First-principles data

## H on one top-plane N site of the N-terminated ε-TaN(10-11) surface, H sits at the side of the vacancy, whose formation is included
RPBE on rescaled rev-vdW-DF2 geometries results
remark: the same calculation in rev-vdW-DF2 missed its lab check on pure metals
substitution energy (H taken from gaseous ½ H2, N returned to gaseous NH3 minus 3/2 H2): 1.20 eV
segregation energy (from the like site 4.8 Å deep, negative if this site is favored): -1.25 eV

## one Nb atom replacing an Co atom in the topmost plane of the spin-polarized, ferromagnetic Co(0001) surface
RPBE on rescaled rev-vdW-DF2 geometries results
remark: the same calculation in rev-vdW-DF2 missed its lab check on pure metals
substitution energy (Nb taken from solid Nb, Co returned to ferromagnetic solid Co): 0.18 eV
segregation energy (from the like site 4.0 Å deep, negative if this site is favored): -0.07 eV

## single Mg dopant replacing a host atom 4.4 Å under the Ru(10-11) surface
RPBE on rescaled rev-vdW-DF2 geometries results
remark: the same calculation in rev-vdW-DF2 missed its lab check on pure metals
substitution energy (Mg taken from solid Mg, Ru returned to solid Ru): 0.58 eV

## substitutional niobium on an tungsten site in a-Ni55W45, mean over sites
RPBE on r²SCAN geometries results
remark: not checked against measurements; a learned potential made the glass; only 1 site gave a value
substitution energy (against bulk Nb and bulk W): -0.51 eV

## Pd in place of one Al atom 2.2 Å below the Al/Rh-terminated RhAl(110) surface
BEEF-vdW on rescaled rev-vdW-DF2 geometries results
remark: the same calculation in rev-vdW-DF2 missed its lab check on pure metals
substitution energy (Pd taken from solid Pd, Al returned to solid Al): 2.55 eV
segregation energy (from the like site 4.3 Å deep, negative if this site is favored): 0.12 eV

## one Sn-for-Si substitution 5.6 Å deep in ZrSi2(021) with Si termination, axes c < a < b
rev-vdW-DF2 results
remark: this method missed its lab check on pure metals
substitution energy (Sn taken from solid α-Sn, Si returned to solid Si): 1.27 eV

## Mn in place of one Mo atom 2.5 Å below the Mo(111) surface
RPBE on rescaled rev-vdW-DF2 geometries results
remark: the same calculation in rev-vdW-DF2 missed its lab check on pure metals; its moment differs between functionals, so its structure may too
substitution energy (Mn taken from a free Mn atom, Mo returned to solid Mo): -2.80 eV
segregation energy (from the like site 5.2 Å deep, negative if this site is favored): -0.15 eV

## one Pd-for-Al substitution 4.0 Å deep in Al3Ti(110) with Al termination
BEEF-vdW on rescaled rev-vdW-DF2 geometries results
remark: the same calculation in rev-vdW-DF2 missed its lab check on pure metals
substitution energy (Pd taken from solid Pd, Al returned to solid Al): 0.58 eV

## substitutional Pt at the Mo site 2.4 Å below the Si-terminated (10-11) surface of hexagonal MoSi2
RPBE on rescaled rev-vdW-DF2 geometries results
remark: the same calculation in rev-vdW-DF2 missed its lab check on pure metals
substitution energy (Pt taken from solid Pt, Mo returned to solid Mo): 0.48 eV
segregation energy (from the like site 4.6 Å deep, negative if this site is favored): -0.73 eV

## Li on Ta's site in amorphous TaB2, mean over sites
RPBE on r²SCAN geometries results
remark: not checked against measurements; a learned potential made the glass
substitution energy (against bulk Li and bulk Ta): 0.87 eV

## In substituting for one Co atom in the top layer of Co/Si-terminated CoSi2(110), In relaxes off the site
rev-vdW-DF2 results
remark: this method missed its lab check on pure metals
substitution energy (In taken from gaseous InH3 minus 3/2 H2, Co returned to ferromagnetic solid Co): -1.46 eV
segregation energy (from the like site 3.8 Å deep, negative if this site is favored): -3.21 eV

## substitutional sodium on an ruthenium site in a-Ru50Ti50, mean over sites
r²SCAN results
remark: not checked against measurements; a learned potential made the glass
substitution energy (against bulk Na and bulk Ru): 2.74 eV

## substitutional gallium on an titanium site in a-Ti47N33O20, mean over sites
r²SCAN results
remark: not checked against measurements; a learned potential made the glass
substitution energy (against bulk Ga and bulk Ti): 3.94 eV

## Ge on Ta's site in amorphous Ta50Si20N30, mean over sites
r²SCAN results
remark: not checked against measurements; a learned potential made the glass
substitution energy (against bulk Ge and bulk Ta): 2.24 eV

## Zn in place of one Si atom 5.4 Å below the Si-terminated C49-TiSi2(021) surface, axes a < c < b
RPBE on rescaled rev-vdW-DF2 geometries results
remark: the same calculation in rev-vdW-DF2 missed its lab check on pure metals; the real surface would probably be partly covered by its own adatoms
substitution energy (Zn taken from solid Zn, Si returned to solid Si): 0.60 eV

## Mg_Ti in TiSi(210) (Si/Ti-terminated, site depth 5.1 Å), axes b < c < a
rev-vdW-DF2 results
remark: this method missed its lab check on pure metals
substitution energy (Mg taken from solid Mg, Ti returned to solid Ti): 2.30 eV

## substitutional potassium on an niobium site in a-NbN, mean over sites
RPBE on r²SCAN geometries results
remark: not checked against measurements; a learned potential made the glass
substitution energy (against bulk K and bulk Nb): 3.77 eV

## one Sn atom filling a single Ni vacancy 4.3 Å beneath the Al-terminated (100) facet of NiAl
BEEF-vdW on rescaled rev-vdW-DF2 geometries results
remark: the same calculation in rev-vdW-DF2 missed its lab check on pure metals; the clean slab may be magnetic
substitution energy (Sn taken from solid α-Sn, Ni returned to ferromagnetic solid Ni): 3.57 eV

## substitutional magnesium on an tantalum site in a-Ir45Ta55, mean over sites
PBEsol on r²SCAN geometries results
remark: not checked against measurements; a learned potential made the glass; only 2 sites gave a value
substitution energy (against bulk Mg and bulk Ta): 0.93 eV

## one Ir atom filling a single Nb vacancy 1.2 Å beneath the Si-terminated (10-12) facet of NbSi2
r²SCAN+rVV10 on rescaled rev-vdW-DF2 geometries results
remark: the same calculation in rev-vdW-DF2 missed its lab check on pure metals
substitution energy (Ir taken from solid Ir, Nb returned to solid Nb): 0.09 eV
segregation energy (from the like site 4.1 Å deep, negative if this site is favored): -0.99 eV

## substitutional beryllium on an tungsten site in a-W4N, mean over sites
RPBE on r²SCAN geometries results
remark: not checked against measurements; a learned potential made the glass
substitution energy (against bulk Be and bulk W): 0.11 eV

## Zr at one Ti site 2.2 Å deep in the TiN(100) slab
r²SCAN+rVV10 on rescaled rev-vdW-DF2 geometries results
remark: the same calculation in rev-vdW-DF2 missed its lab check on pure metals
substitution energy (Zr taken from solid Zr, Ti returned to solid Ti): 0.77 eV
segregation energy (from the like site 4.2 Å deep, negative if this site is favored): 0.21 eV

## substitutional Nb at the Co site 3.0 Å below the Co/Si-terminated CoSi(100) surface
r²SCAN+rVV10 on rescaled rev-vdW-DF2 geometries results
remark: the same calculation in rev-vdW-DF2 missed its lab check on pure metals; the slab may have a lower magnetic state; the clean slab may be magnetic
substitution energy (Nb taken from solid Nb, Co returned to ferromagnetic solid Co): 1.95 eV

## Mg on Ru's site in amorphous Ru46W28N26, mean over sites
r²SCAN results
remark: not checked against measurements; a learned potential made the glass; the glass settled further at some sites; only 2 sites gave a value
substitution energy (against bulk Mg and bulk Ru): -0.21 eV